Calculated properties

Pd$_2$PtCd$_2$O$_8$ [C2/m, #12] was studied in MACE-MPA-0 (machine-learned potential), where its volume equals 13.3 Å³ per atom. Pd$_3$Pt$_2$Ni$_3$ [R3m, #160] was studied in EAM (force field), where its volume equals 13.4 Å³ per atom. Tl$_2$Cu$_2$HfSe$_4$ [C2/m, #12] was studied in PBEsol0, where its calculated band gap equals 1.58 eV. α-AgGaO2 [R-3m] (+0.75% biaxial strain in the (0001) plane) was studied in SevenNet-l3i5 (machine-learned potential), where its energy relative to the unstrained cell equals 1.070 meV/atom and its mean in-plane stress, positive in tension equals 1.794 GPa. Within DFT-r2SCAN, In$_2$Al$_2$NAs$_3$ [Pmm2, #25] is found to have a density of states within about 0.2 eV of the Fermi level of 0.021 states/eV per atom. ZrMo$_2$Se$_4$Te$_2$ [P3m1, #156] was studied in r2SCAN+rVV10, where its formation energy equals -0.62 eV per atom. Within DD-RSH-CAM, Ba$_2$BiBr [R-3m, #166] (-1% biaxial strain in the (0001) plane) is found to have a calculated band gap of 1.55 eV. Rh$_4$GaGe$_3$ [R3, #146] was studied in DFT-r2SCAN, where its density of states within about 0.2 eV of the Fermi level equals 0.579 states/eV per atom. IrAlO$_4$ [I4$_1$md, #109] (+1% uniaxial strain along [110]) was studied in DFT-r2SCAN, where its volume equals 9.8 Å³ per atom. L11 PtCu [R-3m] was studied in OFR2, where its density of states within about 0.2 eV of the Fermi level equals 0.427 states/eV per atom and its mean Fermi velocity equals 7.371 10⁵ m/s. Within PBEsol+DMFT, rutile-type copper difluoride [P4$_2$/mnm, #136] (remark: not the ground state) is found to have a largest lasting moment of a d shell in the paramagnet of 0.968 μB and a largest instantaneous moment of a d shell of 0.986 μB. C3Si7 [Cm] (+0.8% biaxial strain in the (001) plane) was studied in DFT-r2SCAN, where its density of states within about 0.2 eV of the Fermi level equals 0.095 states/eV per atom, its energy relative to the unstrained cell equals 1.724 meV/atom and its mean in-plane stress, positive in tension equals 2.445 GPa. MnGaAl [P4$_2$/mmc, #131] was studied in DFT-r2SCAN, where its magnetic moment equals 0.67 μB per atom. CdPbO$_3$ [R-3, #148] was studied in B1WC, where its calculated band gap equals 1.07 eV. CoPd$_3$Sn$_4$ [P-3m1, #164] was studied in MVS, where its density of states within about 0.2 eV of the Fermi level equals 0.500 states/eV per atom. ScPt$_5$Sb [P4/mmm, #123] was studied in DFT-PBEsol, where its volume equals 17.0 Å³ per atom. Within DFT-HSE06, MnPtS$_2$ [R-3m, #166] is found to have a largest spin moment on one atom of 2.380 μB. crystalline borazine (BNH$_2$) was studied in LMBJ, where its electron effective mass equals 2.32 electron masses. PbB$_2$O$_4$ (lead metaborate) [Cccm, #66] was studied in vdW-DF-cx, where its electron effective mass equals 1.05 electron masses. Ba$_3$Fe$_2$PbO$_9$ [P-3m1, #164] was studied in HLE17 (remark: not the ground state), where its density of states within about 0.4 eV of the Fermi level equals 0.299 states/eV per atom, its spin polarisation near the Fermi level equals -5.25 % and its largest spin moment on one atom equals 3.500 μB. Within rev-vdW-DF2, Ba$_2$SrAu$_3$In$_9$ [Fmm2, #42] is found to have a density of states within about 0.4 eV of the Fermi level of 0.418 states/eV per atom. Cs₂AgCuTe₂ [P6̄m2, no. 187] was studied in DFT-r2SCAN, where its lowest optical phonon at the zone centre (negative if imaginary) equals 38.86 cm⁻¹. Ti$_5$Pd [P4/mmm, #123] (+1.6% uniaxial strain along [001]) was studied in vdW-DF3-opt2, where its calculated band gap equals 0.00 eV. Within vdW-DF3-opt1, Ta$_4$PdCu [P4/mmm, #123] is found to have a calculated band gap of 0.00 eV.